Within PBEsol ΔSCF on r2SCAN+rVV10 geometries, a C atom (bonded to 3 H and C; C-C 1.54 Å; one of 3 alike) of intact adsorbed W(NtBu)2(NMe2)2 on beta-Si3N4 (0001) (clean surface) (coverage = 0.67/nm2) (remark: not checked against measurements; the surface is metastable, as it has a lower form; partly dissociated, with a bond stretched by over 18%) is found to have a core-level C 1s binding-energy shift (relative to C bonded to 3 H and C in gaseous W(NtBu)2(NMe2)2) of 1.10 eV.